{"formula": "Ru(0001)-(2×2) with 0.25 ML of O in hcp sites", "case": "surface Ru atom (bonded to 9 Ru, and to W of the adsorbate; 1.3 Å below the adsorbate-free surface's top heavy atom) beside reacted WCl6 (split into Cl4W (on O and Ru) and 2 × Cl (on Ru)), adsorption density 0.99 nm⁻²", "xc": "r²SCAN on r²SCAN+rVV10 geometries", "remark": "other products may be lower", "ground-state q_Bader(Ru) [e]": -0.07, "final-state Bader charge of Ru, including the core-hole charge [e]": -0.37}